First-principles data

RPBE on rescaled r2SCAN geometries run on TiSi2 (Cmcm), isolated 0.53 nm thick (001) slab, 3 ML thick (remark: not checked against measurements) finished: energy per atom relative to the bulk crystal at 0 K = 0.522 eV/atom, energy relative to bulk, normalised to the nominal surface area (T = 0 K) = 1.55 J/m^2
DFT (r2SCAN) run on Cu (Fm-3m), isolated 1.39 nm thick (110) slab, 11 ML thick (remark: not checked against measurements) finished: energy per atom relative to the bulk crystal at 0 K = 0.184 eV/atom, energy relative to bulk, normalised to the nominal surface area (T = 0 K) = 1.79 J/m^2
DFT (r2SCAN) run on AlRu (Pm-3m), isolated 1.05 nm thick (110) slab, 5 ML thick (remark: not checked against measurements; magnetic here, unlike the bulk, perhaps spuriously) finished: energy per atom relative to the bulk crystal at 0 K = 0.386 eV/atom, energy relative to bulk, normalised to the nominal surface area (T = 0 K) = 2.46 J/m^2
RPBE on rescaled r2SCAN geometries run on Ag (Fm-3m), free-standing 2.37 nm thick (111) film, 10 atomic layers (remark: not checked against measurements) finished: energy per atom relative to the bulk crystal at 0 K = 0.052 eV/atom, energy relative to bulk, normalised to the nominal surface area (T = 0 K) = 0.54 J/m^2
RPBE on rescaled r2SCAN geometries run on AlPt (P213), isolated [110] nanowire with a diameter of 0.95 nm, made, modeled as a periodic Al17Pt17 cell of 34 atoms (remark: not checked against measurements; partly reconstructed from the ideal cut) finished: energy per atom relative to the bulk crystal at 0 K = 0.667 eV/atom, energy relative to bulk, normalised to the nominal surface area (T = 0 K) = 1.71 J/m^2
PBEsol on rescaled r2SCAN geometries run on WSi2 (I4/mmm), isolated [100] nanowire with a diameter of 1.65 nm, made, modeled as a periodic W17Si34 cell of 51 atoms (remark: not checked against measurements) finished: energy per atom relative to the bulk crystal at 0 K = 0.583 eV/atom, energy relative to bulk, normalised to the nominal surface area (T = 0 K) = 2.87 J/m^2
DFT (r2SCAN) run on Au (Fm-3m), isolated 2.38 nm thick (111) slab, 10 ML thick (remark: not checked against measurements) finished: energy per atom relative to the bulk crystal at 0 K = 0.080 eV/atom, energy relative to bulk, normalised to the nominal surface area (T = 0 K) = 0.87 J/m^2
RPBE on rescaled r2SCAN geometries run on Rh (Fm-3m), isolated [100] nanowire with a diameter of 0.98 nm, made, periodic cell containing 21 atoms (remark: not checked against measurements) finished: energy per atom relative to the bulk crystal at 0 K = 0.817 eV/atom, energy relative to bulk, normalised to the nominal surface area (T = 0 K) = 2.28 J/m^2
RPBE on rescaled r2SCAN geometries run on Mo (Im-3m), isolated 1.37 nm thick (111) slab, 15 ML thick (remark: not checked against measurements) finished: energy per atom relative to the bulk crystal at 0 K = 0.412 eV/atom, energy relative to bulk, normalised to the nominal surface area (T = 0 K) = 2.84 J/m^2
DFT (r2SCAN) run on Al (Fm-3m), isolated [100] nanowire with a diameter of 0.45 nm, made, periodic cell containing 4 atoms (remark: not checked against measurements; magnetic here, unlike the bulk, perhaps spuriously) finished: energy per atom relative to the bulk crystal at 0 K = 1.352 eV/atom, energy relative to bulk, normalised to the nominal surface area (T = 0 K) = 1.54 J/m^2
PBEsol on rescaled r2SCAN geometries run on Ru (P63/mmc), isolated [0001] nanowire with a diameter of 0.64 nm, made, periodic cell containing 10 atoms (remark: not checked against measurements) finished: energy per atom relative to the bulk crystal at 0 K = 2.040 eV/atom, energy relative to bulk, normalised to the nominal surface area (T = 0 K) = 3.88 J/m^2
RPBE on rescaled r2SCAN geometries run on ScAl3 (Pm-3m), isolated 1.88 nm thick (110) slab, 13-atomic-layer slab with two Al-terminated surfaces (remark: not checked against measurements) finished: per-atom excess energy E_exc vs. bulk (0 K, extra atoms vs. Al metal) = 0.133 eV/atom, 0 K surface excess energy per nominal area with a metallic Al reservoir for off-stoichiometric atoms = 1.14 J/m^2
DFT (PBEsol) run on CoAl (Pm-3m), free-standing 1.27 nm diameter [100] nanowire, 32 atoms per repeat, as Al16Co16 (remark: not checked against measurements) finished: energy per atom relative to the bulk crystal at 0 K = 0.624 eV/atom, energy relative to bulk, normalised to the nominal surface area (T = 0 K) = 2.83 J/m^2
DFT (r2SCAN) run on Os (P63/mmc), free-standing 0.65 nm thick (0001) film, 3 atomic layers (remark: not checked against measurements) finished: energy per atom relative to the bulk crystal at 0 K = 0.824 eV/atom, energy relative to bulk, normalised to the nominal surface area (T = 0 K) = 3.04 J/m^2
PBEsol on rescaled r2SCAN geometries run on MoSi2 (I4/mmm), isolated [001] nanowire with a diameter of 1.28 nm, made, modeled as a periodic Mo25Si50 cell of 75 atoms (remark: not checked against measurements) finished: energy per atom relative to the bulk crystal at 0 K = 0.671 eV/atom, energy relative to bulk, normalised to the nominal surface area (T = 0 K) = 2.58 J/m^2
DFT (PBEsol) run on Co (P63/mmc), isolated [2-1-10] nanowire with a diameter of 0.61 nm, made, periodic cell containing 7 atoms (remark: not checked against measurements) finished: energy per atom relative to the bulk crystal at 0 K = 1.297 eV/atom, energy relative to bulk, normalised to the nominal surface area (T = 0 K) = 3.08 J/m^2